DFT results

compound  space group  case  method  remark  result
YTiF6  Fm-3m  +1% biaxial strain in the (110) plane, other dimensions held  r2SCAN  -  magnetic moment per atom 0.12 Bohr magnetons per atom
Sn5SSe5Te4  P3m1  biaxial ε_∥ = +2%, (0001) plane  r²SCAN+D3(BJ)  -  mean density of states in a window of roughly ±0.4 eV centred on E_F 0.218 states/eV per atom; E(ε) − E(0) 6.324 meV atom⁻¹; direction-averaged in-plane stress σ_ip (positive for tension) 1.820 GPa
CaFe2BiO6  R3  spins ferromagnetic  PBEsol  doubtful  formation enthalpy -1.70 eV/atom
Pt2NiAgCo8  P2/m  [010] axis strained uniaxially by -2%  BEEF-vdW  -  magnetic moment per atom 1.25 Bohr magnetons per atom
PbCdSTe  R3m  -  PBEsol  -  computed energy band gap 0.44 eV
SrSn3Ti4O12  Amm2  -  PBEsol  doubtful  orientationally averaged effective hole mass (harmonic average) 0.749 mₑ
C4H24F12N12Zr2  P-1  -  r²SCAN+SOC  doubtful: the cell may not be fully relaxed  orientationally averaged effective hole mass (harmonic average) 5.041 mₑ
C16H16N2S4  P-1  -  HSE06+D3  -  average volume per atom 11.0 Å3/atom
nickel(II) hexachlorostannate(IV)  R-3  -  PBEsol  -  formation enthalpy -0.78 eV/atom
Sc3VRu4  R-3m  -  r2SCAN  -  average volume per atom 15.5 Å3/atom
LaLiCu2Ni2  P-3m1  -  r2SCAN  -  formation enthalpy -0.06 eV/atom
SrMoS3  Pm-3m  at p = 6 GPa  r2SCAN  -  lattice parameter along the a axis 4.665 Å; mass per unit volume 4.576 g cm⁻³; nearest-neighbor distance averaged over all atoms 2.526 Å; minimum first-shell distance around Mo 2.333 Å; distance from Mo to its farthest first-shell neighbor 2.333 Å; relative volume variation -5.426 %